| Compound | Symmetry | Method | Result |
|---|---|---|---|
| GeRu2O5 | P21 | DFT-r2SCAN | magnetization M 0.03 μ_B/atom |
| Mg3MoN4 | Pmmn | DFT-r2SCAN | density ρ 4.63 g/cm3; cohesive energy 4.46 eV per atom; DOS at the Fermi level 0.062 per eV per atom |